Simulation summary

Task: estimate the hybrid DFT (HSE06) result for Ca₄Zr₄Ge₇O₂₄(CO₄) [P1, No. 1].
Answer: magnetic moment 0.00 μ_B/atom